Q: What does DFT (r2SCAN) give for orthorhombic La3RhPd2In2Sn (Amm2)?
A: The ħω_p (intraband, unscreened) is 3.08 eV, the lowest bare plasma energy over all polarisations is 3.00 eV, the position of the lowest plasmon resonance is 12.37 eV, the solar energy absorption of an opaque layer is 46 %, the daylight transmittance of a 10 nm film is 28 % and the hyperbolic window width is 0.00 eV.

Q: What does DFT (r2SCAN) give for LaScSe2 (R3m)?
A: The hyperbolic window width is 0.00 eV and the mean interband ε″ (800–2500 nm) is 35.

Task: estimate the DFT (r2SCAN) result for tetragonal Ca2Pt3InSi4 (P-4m2).
Answer: imaginary part of the interband dielectric function at 0.5 eV 60, imaginary part of the interband dielectric function at 0.75 eV 34, imaginary part of the interband dielectric function at 1 eV 19, imaginary part of the interband dielectric function at 1.25 eV 16, imaginary part of the interband dielectric function at 1.5 eV 15 and imaginary part of the interband dielectric function at 2 eV 11

Q: What does DFT (r2SCAN) give for Sc2PtAl3 (P63/mmc)?
A: The optical absorption per unit volume of a small spherical particle in water between 400 and 700 nm is 17 μm²/μm³ and the optical absorption per unit volume of a small spherical particle in water between 700 and 1350 nm is 5.3 μm²/μm³.

Q: What does DFT (r2SCAN) give for tetragonal La3GdCu2O8 (P4mm)?
A: The energy above the convex hull is 6 meV atom⁻¹, the E_coh per atom is 6.18 eV/atom and the density ρ is 7.05 g/cm³.

Q: What does DFT (r2SCAN) give for rhombohedral CaSnB2S6 (R-3)?
A: The electron band mass is 0.75 m₀.

Q: What does DFT (r2SCAN) give for tetragonal In5GaBi (P4/mmm)?
A: The density of electronic states at ε_F is 0.49 per eV per atom.

Task: estimate the DFT (r2SCAN) result for monoclinic Cs2KAsO4 (P21/m).
Answer: number of 5p electrons per cesium atom in filled states 5.9, occupied Cs 5p band center relative to the valence band maximum -6.77 eV, number of 3p electrons per potassium atom in filled states 5.9, occupied K 3p band center relative to the valence band maximum -11.66 eV, number of 4s electrons per arsenic atom in filled states 0.5 and occupied As 4s band center relative to the valence band maximum -7.14 eV

Q: What does r2SCAN+rVV10 give for CsAgZrTe3 (P21/m)?
A: The number of 5s electrons per tellurium atom in filled states is 1.8, the occupied Te 5s band center relative to the valence band maximum is -11.16 eV, the number of 5p electrons per tellurium atom in filled states is 4.7 and the occupied Te 5p band center relative to the valence band maximum is -2.53 eV.

Q: What does DFT (r2SCAN) give for orthorhombic Mg3Pt2In (Cmmm)?
A: The imaginary part of the interband dielectric function at 0.5 eV is 77, the imaginary part of the interband dielectric function at 0.75 eV is 57, the imaginary part of the interband dielectric function at 1 eV is 41, the imaginary part of the interband dielectric function at 1.25 eV is 30, the imaginary part of the interband dielectric function at 1.5 eV is 22 and the imaginary part of the interband dielectric function at 2 eV is 12.

Q: What does DFT (r2SCAN) give for tetragonal BaPb2IF5 (P4/nmm)?
A: The I quadrupolar coupling magnitude is 11.2 MHz and the highest NQR transition frequency for I is 3.36 MHz.

Task: estimate the DFT (r2SCAN) result for orthorhombic Sc4CuC2 (Cmcm).
Answer: C44 33.8 GPa, C55 56.7 GPa and C66 66.8 GPa